DFT results

We ran PET-OMat-S (machine-learned potential) on cubic LaFeF6 [Fm-3m, #225] and found that its volume is 20 Å³/atom. We ran SevenNet-l3i5 (machine-learned potential) on rhombohedral MgZn2Sc2O6 [R3m, #160] (remark: without LO-TO splitting) and found that its highest zone-center phonon frequency is 644 cm-1. We ran SCAN+rVV10 on tetragonal MnCuSe2 [P-4m2, #115] and found that its density of states within about 0.2 eV of the Fermi level is 0.387 states/eV per atom, its mean Fermi velocity is 4.035 10⁵ m/s, its spin polarisation near the Fermi level is 100 % and its largest spin moment on one atom is 3.983 μB. We ran GGA-PBEsol on Si2GeC [Cm] and found that its volume is 16 Å³/atom. We ran GGA-PBEsol on LiLuSiCO6 [R3] and found that its mean electronic relative permittivity is 3.211, its long-wavelength refractive index (mean over directions) is 1.792 and its birefringence (extraordinary less ordinary index) is -0.151. When InGa4As2Sb3 [R3m] is calculated with PET-OMat-S (machine-learned potential), the lowest optical phonon at the zone centre (negative if imaginary) is 31.68 cm⁻¹. We ran rev-vdW-DF2 on hexagonal TiTaCu2 [P-6m2, #187] and found that its density of states within about 0.2 eV of the Fermi level is 1.041 states/eV per atom. We ran PET-OMAD-S (machine-learned potential) on monoclinic Sr2Ge4Sb3As [Cm, #8] (cell parameters taken from Sr2Sn4Sb3As) (remark: without LO-TO splitting) and found that its highest zone-center phonon frequency is 168 cm-1.